According to LDA, AsCl5 (space group P21/c) (on the lattice of SbCl5) has a CBM effective mass of 1.41 m_0. At the WC level, VTiTaGe3 (space group Imm2, No. 44) (remark: doubtful: it includes the strain energy of another functional's geometry) shows a ΔE_f of -0.15 eV/atom.